Relaxed structures from a DFT study of these cases:
- a 2-atom Au cluster on hydroxylated monoclinic HfO2(-111), with 2.3 terminal OH and 2.3 bridging OH per nm²
- a single Au adatom on hydroxylated monoclinic HfO2(-111), with 2.3 terminal OH and 2.3 bridging OH per nm²
- a 3-atom Au cluster on hydroxylated monoclinic HfO2(-111), with 2.3 terminal OH and 2.3 bridging OH per nm²
- a 4-atom Au cluster on hydroxylated monoclinic HfO2(-111), with 2.3 terminal OH and 2.3 bridging OH per nm²
- a 5-atom Au cluster on hydroxylated monoclinic HfO2(-111), with 2.3 terminal OH and 2.3 bridging OH per nm²
- a 6-atom Au cluster on hydroxylated monoclinic HfO2(-111), with 2.3 terminal OH and 2.3 bridging OH per nm²

They can include metastable forms and reference structures, such as a clean host or a free molecule. Learned potentials proposed many of the starting structures, and made any amorphous part.

A slab (Au2H12Hf36O78), relaxed in rev-vdW-DF2 with the first 45 atoms held:
128
Lattice="11.8704 0 0 -4.9449 11.0328 0 0 0 29.8" pbc="T T F"
H 5.752 0.768 2.002
H 0.146 4.445 2.002
H 6.412 8.123 2.002
O 6.536 0.736 2.554
O 0.931 4.414 2.554
O 7.197 8.091 2.554
H 7.313 2.318 2.788
H 1.708 5.995 2.788
H -3.897 9.673 2.788
O 7.826 3.063 3.194
O 2.221 6.74 3.194
O -3.384 10.418 3.194
O 10.59 0.437 3.717
O 4.985 4.115 3.717
O -0.62 7.792 3.717
O 4.18 0.523 3.891
O -1.425 4.201 3.891
O 4.84 7.878 3.891
O 1.743 1.993 4.308
Hf 9.5 2.306 4.263
O 8.008 5.67 4.308
Hf 3.895 5.984 4.263
O 2.403 9.348 4.308
Hf -1.71 9.662 4.263
Hf 6.26 0.164 4.484
O 8.253 0.694 4.527
Hf 3.756 2.563 4.467
Hf 0.655 3.842 4.484
O 2.648 4.372 4.527
Hf -1.849 6.241 4.467
Hf 6.92 7.519 4.484
O -2.957 8.05 4.527
Hf 4.416 9.918 4.467
Hf 0.508 0.409 4.787
Hf 6.773 4.087 4.787
Hf 1.168 7.764 4.787
O 5.818 2.115 5.187
O 0.212 5.793 5.187
O 6.478 9.47 5.187
O -0.556 2.245 5.378
O 5.71 5.923 5.378
O 0.105 9.6 5.378
O 8.502 3.201 5.728
O 2.897 6.879 5.728
O -2.708 10.556 5.728
O 3.688 2.753 6.449
O -1.913 6.449 6.449
O 4.359 10.122 6.448
O 6.614 0.146 6.8
O 1.005 3.822 6.801
O 7.28 7.51 6.813
O 0.204 0.296 6.951
O 6.47 3.97 6.955
O 0.863 7.65 6.952
Hf 5.486 1.976 7.314
Hf -0.12 5.652 7.31
Hf 6.155 9.336 7.316
Hf -0.272 2.274 7.569
O -1.39 4.086 7.645
Hf 6.002 5.953 7.573
O 4.888 7.766 7.645
Hf 0.399 9.625 7.571
O 4.228 0.407 7.662
O 9.616 1.675 7.692
O 4.021 5.35 7.681
O -1.582 9.036 7.704
Hf 8.499 3.483 7.774
Hf 2.904 7.162 7.766
Hf -2.699 10.85 7.776
Hf 8.354 0.108 8.019
Hf 2.752 3.793 8.011
Hf -2.851 7.473 8.029
O 1.751 1.789 8.392
O 8.033 5.465 8.386
O 2.441 9.14 8.374
O 1.625 5.626 8.529
O -3.962 9.323 8.549
O 7.217 1.935 8.551
O 4.555 3.007 8.885
O -1.058 6.671 8.88
O 5.209 10.361 8.882
O -0.308 2.514 9.623
O 5.966 6.177 9.62
O 0.389 9.826 9.624
O 8.778 3.505 9.964
O 3.208 7.181 9.956
O -2.379 10.936 10.025
O 2.418 3.659 10.104
O -3.202 7.316 10.133
O 3.068 10.992 10.13
Hf 1.423 1.694 10.565
Hf 7.73 5.348 10.557
Hf 2.15 8.996 10.551
O 5.521 1.378 10.844
O -0.016 5.034 10.774
O 6.262 8.73 10.752
Hf 7.56 1.899 10.874
Hf 4.493 3.247 10.865
Hf 1.975 5.589 10.866
Hf -1.12 6.854 10.857
Hf -3.612 9.28 10.895
Hf 5.147 10.55 10.858
O 0.224 0.09 11.057
Hf -1.291 3.452 11.106
O 6.497 3.758 11.08
Hf 5.014 7.138 11.101
O 0.903 7.418 11.062
Hf -0.57 10.726 11.124
O -1.54 8.855 11.409
O 9.632 1.55 11.47
O 4.046 5.244 11.488
O -2.353 5.311 11.642
O 3.939 8.994 11.639
O 3.155 1.873 11.773
O 0.373 2.704 12.178
O 6.687 6.379 12.164
O 1.137 10.002 12.151
H 0.904 3.467 12.577
H 7.208 7.13 12.588
H 1.625 10.767 12.591
O 7.281 1.294 12.805
O 1.671 4.968 12.793
O 7.925 8.693 12.799
H 8.067 1.266 13.374
H 2.455 4.924 13.364
Au 3.066 0.606 13.461
H -3.269 8.843 13.493
Au -1.859 9.931 15.277

A slab (Au3H12Hf36O78, net moment 1 μB), relaxed in r2SCAN+rVV10 with the first 45 atoms held:
129
Lattice="11.8704 0 0 -4.9449 11.0328 0 0 0 29.8" pbc="T T F"
H 5.752 0.768 2.002
H 0.146 4.445 2.002
H 6.412 8.123 2.002
O 6.536 0.736 2.554
O 0.931 4.414 2.554
O 7.197 8.091 2.554
H 7.313 2.318 2.788
H 1.708 5.995 2.788
H -3.897 9.673 2.788
O 7.826 3.063 3.194
O 2.221 6.74 3.194
O -3.384 10.418 3.194
O 10.59 0.437 3.717
O 4.985 4.115 3.717
O -0.62 7.792 3.717
O 4.18 0.523 3.891
O -1.425 4.201 3.891
O 4.84 7.878 3.891
O 1.743 1.993 4.308
Hf 9.5 2.306 4.263
O 8.008 5.67 4.308
Hf 3.895 5.984 4.263
O 2.403 9.348 4.308
Hf -1.71 9.662 4.263
Hf 6.26 0.164 4.484
O 8.253 0.694 4.527
Hf 3.756 2.563 4.467
Hf 0.655 3.842 4.484
O 2.648 4.372 4.527
Hf -1.849 6.241 4.467
Hf 6.92 7.519 4.484
O -2.957 8.05 4.527
Hf 4.416 9.918 4.467
Hf 0.508 0.409 4.787
Hf 6.773 4.087 4.787
Hf 1.168 7.764 4.787
O 5.818 2.115 5.187
O 0.212 5.793 5.187
O 6.478 9.47 5.187
O -0.556 2.245 5.378
O 5.71 5.923 5.378
O 0.105 9.6 5.378
O 8.502 3.201 5.728
O 2.897 6.879 5.728
O -2.708 10.556 5.728
O 3.708 2.772 6.435
O -1.906 6.451 6.431
O 4.36 10.124 6.441
O 6.622 0.159 6.799
O 1.005 3.819 6.78
O 7.266 7.514 6.798
O 0.206 0.297 6.943
O 6.474 3.975 6.949
O 0.862 7.652 6.939
Hf 5.498 1.983 7.296
Hf -0.112 5.656 7.292
Hf 6.139 9.342 7.312
Hf -0.273 2.278 7.544
Hf 0.389 9.637 7.53
O 4.225 0.417 7.59
O -1.384 4.093 7.605
Hf 5.993 5.963 7.578
O 4.884 7.764 7.631
O 9.616 1.686 7.687
Hf 8.513 3.505 7.748
O 4.024 5.345 7.678
O -1.588 9.04 7.677
Hf -2.693 10.857 7.743
Hf 2.912 7.154 7.757
Hf 8.375 0.11 8.013
Hf 2.752 3.787 7.984
Hf -2.85 7.47 7.978
O 1.771 1.797 8.345
O 8.033 5.488 8.345
O 2.421 9.14 8.343
O 7.234 1.959 8.543
O 1.628 5.613 8.487
O -3.968 9.312 8.522
O -1.065 6.679 8.84
O 4.549 2.976 8.863
O 5.203 10.348 8.874
O -0.266 2.562 9.565
O 5.986 6.207 9.619
O 0.372 9.93 9.559
O 8.793 3.558 9.908
O 3.187 7.147 9.918
O -2.389 10.891 9.904
O 2.423 3.655 10.082
O -3.173 7.34 10.091
O 3.057 11.027 10.104
Hf 1.47 1.701 10.499
Hf 7.729 5.368 10.505
Hf 2.106 9.011 10.455
O -0.012 5.076 10.715
Hf 7.609 1.945 10.775
Hf 4.491 3.221 10.823
Hf 1.985 5.596 10.812
Hf -1.112 6.884 10.803
O 6.294 8.73 10.812
Hf -3.611 9.298 10.751
O 0.264 0.105 10.946
O 5.616 1.397 10.87
Hf 5.159 10.58 10.884
Hf -1.258 3.49 11.028
O 6.522 3.756 11.035
O 0.885 7.445 10.973
Hf -0.605 10.828 11.033
Hf 4.978 7.151 11.143
O 9.658 1.611 11.309
O 4.059 5.209 11.4
O -1.564 8.936 11.406
O 3.901 8.998 11.372
O 3.258 1.662 11.573
O -2.334 5.346 11.575
O 0.409 2.72 12.092
O 6.723 6.337 12.117
O 1.057 10.005 12.098
H 0.922 3.453 12.52
H 1.621 10.682 12.514
H 7.21 6.99 12.644
O 1.68 5.046 12.737
O -3.797 8.897 12.832
O 7.517 1.386 12.855
H 2.431 5.116 13.335
H -2.976 8.927 13.333
H 6.802 1.672 13.431
Au 6.245 9.738 13.643
Au 4.062 10.995 13.65
Au 4.197 8.063 13.895

A slab (Au3H12Hf36O78, net moment 1 μB), relaxed in r2SCAN+rVV10 with the first 45 atoms held:
129
Lattice="11.8704 0 0 -4.9449 11.0328 0 0 0 29.8" pbc="T T F"
H 5.752 0.768 2.002
H 0.146 4.445 2.002
H 6.412 8.123 2.002
O 6.536 0.736 2.554
O 0.931 4.414 2.554
O 7.197 8.091 2.554
H 7.313 2.318 2.788
H 1.708 5.995 2.788
H -3.897 9.673 2.788
O 7.826 3.063 3.194
O 2.221 6.74 3.194
O -3.384 10.418 3.194
O 10.59 0.437 3.717
O 4.985 4.115 3.717
O -0.62 7.792 3.717
O 4.18 0.523 3.891
O -1.425 4.201 3.891
O 4.84 7.878 3.891
O 1.743 1.993 4.308
Hf 9.5 2.306 4.263
O 8.008 5.67 4.308
Hf 3.895 5.984 4.263
O 2.403 9.348 4.308
Hf -1.71 9.662 4.263
Hf 6.26 0.164 4.484
O 8.253 0.694 4.527
Hf 3.756 2.563 4.467
Hf 0.655 3.842 4.484
O 2.648 4.372 4.527
Hf -1.849 6.241 4.467
Hf 6.92 7.519 4.484
O -2.957 8.05 4.527
Hf 4.416 9.918 4.467
Hf 0.508 0.409 4.787
Hf 6.773 4.087 4.787
Hf 1.168 7.764 4.787
O 5.818 2.115 5.187
O 0.212 5.793 5.187
O 6.478 9.47 5.187
O -0.556 2.245 5.378
O 5.71 5.923 5.378
O 0.105 9.6 5.378
O 8.502 3.201 5.728
O 2.897 6.879 5.728
O -2.708 10.556 5.728
O 3.71 2.772 6.435
O -1.904 6.458 6.43
O 4.361 10.136 6.44
O 6.624 0.157 6.802
O 1.007 3.82 6.78
O 7.267 7.517 6.795
O 0.206 0.299 6.945
O 6.474 3.973 6.948
O 0.864 7.655 6.941
Hf 5.502 1.98 7.296
Hf -0.113 5.657 7.293
Hf 6.135 9.347 7.316
Hf -0.272 2.279 7.545
Hf 0.392 9.641 7.543
O 4.229 0.416 7.591
O -1.386 4.095 7.595
Hf 5.994 5.962 7.553
O 4.88 7.764 7.613
O 9.619 1.688 7.698
Hf 8.514 3.504 7.749
O 4.024 5.343 7.68
O -1.582 9.042 7.688
Hf -2.69 10.86 7.745
Hf 2.908 7.158 7.752
Hf 8.378 0.109 8.024
Hf 2.753 3.785 7.983
Hf -2.851 7.473 7.976
O 1.774 1.796 8.347
O 8.032 5.49 8.34
O 2.417 9.144 8.35
O 7.236 1.954 8.544
O 1.628 5.613 8.484
O -3.965 9.318 8.518
O -1.07 6.676 8.843
O 4.542 2.954 8.869
O 5.189 10.332 8.879
O -0.25 2.594 9.559
O 5.994 6.237 9.584
O 0.385 9.958 9.585
O 8.799 3.572 9.908
O 3.19 7.154 9.899
O -2.374 10.895 9.911
O 2.434 3.665 10.085
O -3.177 7.349 10.087
O 3.062 11.017 10.131
Hf 1.471 1.704 10.498
Hf 7.738 5.379 10.497
Hf 2.129 9.013 10.471
O -0.015 5.086 10.723
Hf -3.618 9.31 10.747
Hf 7.619 1.966 10.784
Hf 4.493 3.228 10.824
Hf 1.98 5.601 10.808
Hf -1.113 6.895 10.806
O 6.284 8.73 10.77
O 0.258 0.111 10.912
O 5.63 1.415 10.938
O 0.888 7.443 10.946
Hf 5.147 10.568 10.909
Hf -1.254 3.497 11.029
O 6.506 3.792 10.963
Hf 4.993 7.141 11.071
Hf -0.598 10.834 11.062
O 9.684 1.609 11.257
O 4.061 5.236 11.413
O -1.593 8.944 11.429
O 3.903 8.946 11.443
O 3.257 1.664 11.573
O -2.337 5.359 11.572
O 0.411 2.721 12.092
O 6.694 6.362 12.115
O 1.047 9.956 12.101
H 0.922 3.452 12.523
H 7.192 7.055 12.586
O 1.675 5.057 12.733
O -3.92 8.904 12.82
O 7.647 1.824 12.885
H 1.572 10.19 12.879
H 6.847 1.977 13.395
H 2.404 5.131 13.354
H -3.138 8.938 13.381
Au 8.952 0.215 13.609
Au 6.09 9.777 13.595
Au 3.777 8.672 14.422

A slab (Au3H12Hf36O78, net moment 1 μB), relaxed in r2SCAN+rVV10 with the first 45 atoms held:
129
Lattice="11.8704 0 0 -4.9449 11.0328 0 0 0 29.8" pbc="T T F"
H 5.752 0.768 2.002
H 0.146 4.445 2.002
H 6.412 8.123 2.002
O 6.536 0.736 2.554
O 0.931 4.414 2.554
O 7.197 8.091 2.554
H 7.313 2.318 2.788
H 1.708 5.995 2.788
H -3.897 9.673 2.788
O 7.826 3.063 3.194
O 2.221 6.74 3.194
O -3.384 10.418 3.194
O 10.59 0.437 3.717
O 4.985 4.115 3.717
O -0.62 7.792 3.717
O 4.18 0.523 3.891
O -1.425 4.201 3.891
O 4.84 7.878 3.891
O 1.743 1.993 4.308
Hf 9.5 2.306 4.263
O 8.008 5.67 4.308
Hf 3.895 5.984 4.263
O 2.403 9.348 4.308
Hf -1.71 9.662 4.263
Hf 6.26 0.164 4.484
O 8.253 0.694 4.527
Hf 3.756 2.563 4.467
Hf 0.655 3.842 4.484
O 2.648 4.372 4.527
Hf -1.849 6.241 4.467
Hf 6.92 7.519 4.484
O -2.957 8.05 4.527
Hf 4.416 9.918 4.467
Hf 0.508 0.409 4.787
Hf 6.773 4.087 4.787
Hf 1.168 7.764 4.787
O 5.818 2.115 5.187
O 0.212 5.793 5.187
O 6.478 9.47 5.187
O -0.556 2.245 5.378
O 5.71 5.923 5.378
O 0.105 9.6 5.378
O 8.502 3.201 5.728
O 2.897 6.879 5.728
O -2.708 10.556 5.728
O 3.7 2.772 6.432
O -1.907 6.451 6.441
O 4.369 10.121 6.433
O 6.609 0.15 6.783
O 1.002 3.834 6.791
O 7.283 7.51 6.806
O 0.211 0.294 6.945
O 6.468 3.975 6.938
O 0.862 7.652 6.951
Hf 5.492 1.98 7.294
Hf -0.127 5.665 7.312
Hf 6.158 9.335 7.295
Hf -0.271 2.279 7.546
Hf 5.996 5.955 7.545
O 4.219 0.417 7.597
O -1.382 4.083 7.62
O 4.891 7.77 7.612
Hf 0.385 9.638 7.572
O 9.624 1.677 7.669
O 4.016 5.361 7.668
Hf 2.91 7.179 7.742
O -1.589 9.034 7.705
Hf 8.51 3.486 7.751
Hf -2.686 10.859 7.75
Hf 8.357 0.118 7.976
Hf 2.755 3.791 7.976
Hf -2.833 7.449 8.021
O 1.766 1.808 8.344
O 2.44 9.158 8.332
O 8.025 5.461 8.356
O 7.228 1.946 8.5
O 1.635 5.632 8.514
O -3.963 9.309 8.54
O 4.54 3.001 8.849
O 5.218 10.36 8.843
O -1.09 6.627 8.881
O -0.28 2.524 9.584
O 5.966 6.191 9.58
O 0.406 9.951 9.584
O 8.789 3.495 9.911
O 3.22 7.205 9.896
O -2.418 10.939 9.928
O 2.416 3.669 10.084
O -3.231 7.295 10.132
O 3.104 11.026 10.073
Hf 1.471 1.693 10.506
Hf 7.728 5.338 10.501
Hf 2.124 9.058 10.476
Hf 1.984 5.629 10.74
O 6.258 8.746 10.749
Hf -3.61 9.306 10.732
O 5.581 1.407 10.774
Hf 7.575 1.919 10.816
Hf 4.489 3.224 10.812
O 0.013 5.039 10.776
Hf 5.149 10.572 10.803
Hf -1.123 6.867 10.899
O 0.907 7.456 10.864
O 0.247 0.085 11.034
Hf -1.277 3.456 11.045
O 6.497 3.769 11.016
Hf 4.999 7.157 11.025
Hf -0.615 10.853 11.124
O -1.562 8.916 11.152
O 9.663 1.565 11.421
O 4.005 5.26 11.428
O 3.25 1.718 11.574
O 9.501 5.261 11.56
O 3.932 9.02 11.558
O 0.402 2.686 12.128
O 6.655 6.369 12.115
O 1.156 10.05 12.062
H 7.175 7.081 12.535
H 1.645 10.781 12.518
H 0.908 3.381 12.586
O 7.32 1.337 12.746
O 1.699 5.266 12.831
O -3.831 8.803 12.802
H 8.111 1.322 13.292
H 2.513 5.278 13.347
H 7.537 9.369 13.394
Au 0.065 6.481 13.599
Au -2.017 7.839 13.69
Au -1.17 10.325 13.866

A slab (Au3H12Hf36O78, net moment 1 μB), relaxed in r2SCAN+rVV10 with the first 45 atoms held:
129
Lattice="11.8704 0 0 -4.9449 11.0328 0 0 0 29.8" pbc="T T F"
H 5.752 0.768 2.002
H 0.146 4.445 2.002
H 6.412 8.123 2.002
O 6.536 0.736 2.554
O 0.931 4.414 2.554
O 7.197 8.091 2.554
H 7.313 2.318 2.788
H 1.708 5.995 2.788
H -3.897 9.673 2.788
O 7.826 3.063 3.194
O 2.221 6.74 3.194
O -3.384 10.418 3.194
O 10.59 0.437 3.717
O 4.985 4.115 3.717
O -0.62 7.792 3.717
O 4.18 0.523 3.891
O -1.425 4.201 3.891
O 4.84 7.878 3.891
O 1.743 1.993 4.308
Hf 9.5 2.306 4.263
O 8.008 5.67 4.308
Hf 3.895 5.984 4.263
O 2.403 9.348 4.308
Hf -1.71 9.662 4.263
Hf 6.26 0.164 4.484
O 8.253 0.694 4.527
Hf 3.756 2.563 4.467
Hf 0.655 3.842 4.484
O 2.648 4.372 4.527
Hf -1.849 6.241 4.467
Hf 6.92 7.519 4.484
O -2.957 8.05 4.527
Hf 4.416 9.918 4.467
Hf 0.508 0.409 4.787
Hf 6.773 4.087 4.787
Hf 1.168 7.764 4.787
O 5.818 2.115 5.187
O 0.212 5.793 5.187
O 6.478 9.47 5.187
O -0.556 2.245 5.378
O 5.71 5.923 5.378
O 0.105 9.6 5.378
O 8.502 3.201 5.728
O 2.897 6.879 5.728
O -2.708 10.556 5.728
O 3.71 2.769 6.435
O -1.903 6.457 6.43
O 4.359 10.136 6.443
O 6.625 0.155 6.805
O 1.007 3.822 6.779
O 7.266 7.518 6.793
O 0.204 0.299 6.946
O 6.474 3.97 6.948
O 0.865 7.656 6.941
Hf 5.502 1.977 7.296
Hf -0.113 5.658 7.294
Hf 6.13 9.35 7.323
Hf -0.272 2.279 7.545
Hf 5.996 5.961 7.545
Hf 0.394 9.64 7.546
O 4.229 0.415 7.595
O -1.387 4.096 7.589
O 4.879 7.763 7.61
O 9.621 1.686 7.705
Hf 8.515 3.502 7.747
O 4.023 5.345 7.679
O -1.583 9.042 7.684
Hf -2.691 10.859 7.745
Hf 2.906 7.16 7.751
Hf 8.383 0.1 8.036
Hf 2.754 3.786 7.982
Hf -2.851 7.474 7.975
O 1.773 1.797 8.345
O 8.035 5.49 8.335
O 2.419 9.144 8.36
O 7.237 1.948 8.549
O 1.627 5.616 8.489
O -3.966 9.316 8.518
O -1.069 6.679 8.844
O 4.545 2.961 8.866
O 5.179 10.322 8.893
O -0.247 2.604 9.557
O 5.993 6.221 9.575
O 0.382 9.936 9.586
O 8.795 3.58 9.904
O 3.189 7.161 9.898
O -2.38 10.894 9.908
O 2.434 3.667 10.083
O -3.18 7.348 10.086
O 3.057 11.001 10.155
Hf 1.465 1.702 10.497
Hf 7.738 5.38 10.495
Hf 2.132 9.013 10.491
O -0.015 5.092 10.73
Hf -3.626 9.311 10.742
Hf 7.614 1.97 10.771
Hf 4.49 3.225 10.821
Hf 1.978 5.602 10.805
Hf -1.116 6.9 10.808
O 6.274 8.729 10.759
O 0.251 0.11 10.905
O 5.625 1.41 10.919
Hf -1.256 3.498 11.027
O 6.504 3.791 10.966
Hf 4.996 7.14 11.047
O 0.889 7.449 10.974
Hf 5.137 10.559 10.95
Hf -0.603 10.832 11.054
O 9.677 1.614 11.242
O 4.059 5.241 11.417
O -1.592 8.946 11.428
O 3.89 8.918 11.525
O 3.254 1.667 11.569
O -2.339 5.363 11.571
O 0.404 2.718 12.088
O 6.681 6.367 12.111
O 1.046 9.978 12.124
H 0.916 3.45 12.518
H 7.185 7.07 12.565
O 1.684 5.037 12.729
H 1.618 10.498 12.707
O -3.931 8.859 12.8
O 7.624 1.797 12.865
H 2.436 5.046 13.327
H 6.862 1.999 13.414
H -3.15 8.886 13.362
Au 6.142 9.829 13.619
Au 9.031 0.311 13.65
Au 4.402 9.603 15.635

A slab (Au3H12Hf36O78, net moment 1 μB), relaxed in r2SCAN+rVV10 with the first 45 atoms held:
129
Lattice="11.8704 0 0 -4.9449 11.0328 0 0 0 29.8" pbc="T T F"
H 5.752 0.768 2.002
H 0.146 4.445 2.002
H 6.412 8.123 2.002
O 6.536 0.736 2.554
O 0.931 4.414 2.554
O 7.197 8.091 2.554
H 7.313 2.318 2.788
H 1.708 5.995 2.788
H -3.897 9.673 2.788
O 7.826 3.063 3.194
O 2.221 6.74 3.194
O -3.384 10.418 3.194
O 10.59 0.437 3.717
O 4.985 4.115 3.717
O -0.62 7.792 3.717
O 4.18 0.523 3.891
O -1.425 4.201 3.891
O 4.84 7.878 3.891
O 1.743 1.993 4.308
Hf 9.5 2.306 4.263
O 8.008 5.67 4.308
Hf 3.895 5.984 4.263
O 2.403 9.348 4.308
Hf -1.71 9.662 4.263
Hf 6.26 0.164 4.484
O 8.253 0.694 4.527
Hf 3.756 2.563 4.467
Hf 0.655 3.842 4.484
O 2.648 4.372 4.527
Hf -1.849 6.241 4.467
Hf 6.92 7.519 4.484
O -2.957 8.05 4.527
Hf 4.416 9.918 4.467
Hf 0.508 0.409 4.787
Hf 6.773 4.087 4.787
Hf 1.168 7.764 4.787
O 5.818 2.115 5.187
O 0.212 5.793 5.187
O 6.478 9.47 5.187
O -0.556 2.245 5.378
O 5.71 5.923 5.378
O 0.105 9.6 5.378
O 8.502 3.201 5.728
O 2.897 6.879 5.728
O -2.708 10.556 5.728
O 3.708 2.767 6.436
O -1.904 6.455 6.431
O 4.358 10.134 6.445
O 6.627 0.155 6.803
O 1.009 3.822 6.778
O 7.268 7.518 6.791
O 0.202 0.297 6.945
O 6.472 3.968 6.947
O 0.862 7.655 6.94
Hf 5.5 1.977 7.297
Hf -0.115 5.657 7.294
Hf 6.129 9.349 7.325
Hf -0.272 2.28 7.545
Hf 5.996 5.962 7.545
Hf 0.395 9.641 7.547
O 4.226 0.415 7.602
O -1.39 4.095 7.595
O 4.876 7.761 7.614
O 9.622 1.686 7.698
Hf 8.514 3.499 7.748
O 4.024 5.348 7.674
O -1.583 9.043 7.679
Hf -2.694 10.857 7.745
Hf 2.904 7.159 7.751
Hf 8.383 0.1 8.037
Hf 2.754 3.788 7.983
Hf -2.851 7.474 7.976
O 1.776 1.8 8.342
O 8.037 5.49 8.334
O 2.422 9.145 8.358
O 1.623 5.615 8.492
O -3.97 9.314 8.52
O 7.234 1.947 8.551
O -1.067 6.684 8.842
O 4.55 2.973 8.862
O 5.178 10.323 8.893
O -0.246 2.606 9.557
O 5.986 6.208 9.578
O 0.375 9.923 9.587
O 8.792 3.577 9.903
O 3.188 7.161 9.898
O -2.381 10.891 9.905
O 2.431 3.664 10.085
O -3.184 7.344 10.088
O 3.054 10.995 10.158
Hf 1.463 1.698 10.495
Hf 7.734 5.376 10.496
Hf 2.128 9.01 10.492
O -0.014 5.088 10.726
Hf -3.628 9.309 10.742
Hf 7.611 1.964 10.769
Hf 4.487 3.22 10.82
Hf 1.977 5.601 10.808
Hf -1.119 6.895 10.808
O 6.272 8.724 10.754
O 0.245 0.107 10.906
O 5.619 1.403 10.893
Hf -1.26 3.495 11.027
O 6.502 3.782 10.989
Hf 4.992 7.137 11.047
O 0.883 7.448 10.984
Hf 5.135 10.552 10.956
Hf -0.608 10.828 11.053
O 9.671 1.613 11.243
O 4.059 5.237 11.417
O -1.593 8.94 11.425
O 3.885 8.914 11.533
O 3.249 1.663 11.572
O -2.345 5.358 11.574
O 0.399 2.71 12.087
O 6.677 6.363 12.112
O 1.048 9.992 12.124
H 0.91 3.436 12.525
H 7.179 7.07 12.564
H 1.616 10.575 12.649
O 1.678 5.032 12.729
O -3.924 8.832 12.795
O 7.578 1.695 12.855
H 2.429 5.039 13.327
H 6.836 1.921 13.422
H -3.138 8.858 13.351
Au 6.188 9.849 13.635
Au 9.066 0.31 13.678
Au 4.794 10.051 15.899

A slab (Au3H12Hf36O78, net moment 1 μB), relaxed in r2SCAN+rVV10 with the first 45 atoms held:
129
Lattice="11.8704 0 0 -4.9449 11.0328 0 0 0 29.8" pbc="T T F"
H 5.752 0.768 2.002
H 0.146 4.445 2.002
H 6.412 8.123 2.002
O 6.536 0.736 2.554
O 0.931 4.414 2.554
O 7.197 8.091 2.554
H 7.313 2.318 2.788
H 1.708 5.995 2.788
H -3.897 9.673 2.788
O 7.826 3.063 3.194
O 2.221 6.74 3.194
O -3.384 10.418 3.194
O 10.59 0.437 3.717
O 4.985 4.115 3.717
O -0.62 7.792 3.717
O 4.18 0.523 3.891
O -1.425 4.201 3.891
O 4.84 7.878 3.891
O 1.743 1.993 4.308
Hf 9.5 2.306 4.263
O 8.008 5.67 4.308
Hf 3.895 5.984 4.263
O 2.403 9.348 4.308
Hf -1.71 9.662 4.263
Hf 6.26 0.164 4.484
O 8.253 0.694 4.527
Hf 3.756 2.563 4.467
Hf 0.655 3.842 4.484
O 2.648 4.372 4.527
Hf -1.849 6.241 4.467
Hf 6.92 7.519 4.484
O -2.957 8.05 4.527
Hf 4.416 9.918 4.467
Hf 0.508 0.409 4.787
Hf 6.773 4.087 4.787
Hf 1.168 7.764 4.787
O 5.818 2.115 5.187
O 0.212 5.793 5.187
O 6.478 9.47 5.187
O -0.556 2.245 5.378
O 5.71 5.923 5.378
O 0.105 9.6 5.378
O 8.502 3.201 5.728
O 2.897 6.879 5.728
O -2.708 10.556 5.728
O 3.694 2.775 6.433
O -1.895 6.453 6.438
O 4.362 10.116 6.431
O 6.608 0.148 6.78
O 1.01 3.831 6.793
O 7.272 7.508 6.802
O 0.212 0.298 6.94
O 6.465 3.982 6.941
O 0.864 7.647 6.946
Hf 5.489 1.983 7.289
Hf -0.109 5.657 7.298
Hf 6.152 9.336 7.3
Hf -0.27 2.28 7.547
Hf 0.388 9.632 7.541
O 4.223 0.409 7.601
O -1.374 4.089 7.605
Hf 5.987 5.96 7.579
O 4.883 7.77 7.627
O 9.63 1.687 7.671
Hf 8.512 3.497 7.743
O 4.009 5.357 7.686
O -1.586 9.023 7.684
Hf -2.691 10.845 7.747
Hf 2.912 7.17 7.757
Hf 8.36 0.128 7.969
Hf 2.748 3.794 8
Hf -2.849 7.459 7.993
O 8.042 5.474 8.334
O 2.42 9.152 8.343
O 1.768 1.789 8.355
O 7.236 1.964 8.479
O 1.628 5.63 8.536
O -3.966 9.307 8.524
O 4.525 2.989 8.838
O 5.216 10.377 8.832
O -1.064 6.625 8.879
O -0.253 2.587 9.587
O 5.989 6.197 9.607
O 0.352 9.893 9.571
O 8.823 3.518 9.906
O 3.215 7.196 9.94
O -2.395 10.875 9.918
O 8.021 0.017 10.04
O 2.395 3.653 10.114
O -3.172 7.334 10.096
Hf 1.491 1.676 10.494
Hf 7.736 5.334 10.471
Hf 2.116 9.056 10.477
O 5.588 1.363 10.729
O 6.272 8.739 10.737
Hf 7.587 1.916 10.81
Hf 4.5 3.194 10.797
Hf 2.033 5.651 10.817
Hf -1.105 6.885 10.838
Hf -3.624 9.285 10.78
Hf 5.159 10.606 10.793
O 0.048 5.077 10.942
O 0.891 7.469 10.934
O 0.256 0.094 10.951
Hf -1.267 3.473 11.047
O 6.515 3.735 10.956
Hf 5.004 7.181 11.14
Hf -0.598 10.818 11.055
O 4.064 5.161 11.325
O 9.666 1.588 11.397
O 3.921 9.099 11.406
O -1.608 8.915 11.461
O 3.256 1.65 11.592
O -2.34 5.323 11.558
O 0.387 2.613 12.129
O 6.732 6.256 12.069
O 1.075 10.049 12.089
H 1.595 10.787 12.51
O 7.297 1.308 12.717
H 7.215 6.799 12.705
H 0.868 3.138 12.775
O 7.84 8.92 12.843
O 2.03 5.803 12.947
H 8.04 1.178 13.317
H 2.567 5.095 13.325
H -3.299 8.958 13.467
Au 3.547 7.328 13.602
Au 5.808 8.651 13.677
Au 3.686 9.77 14.75
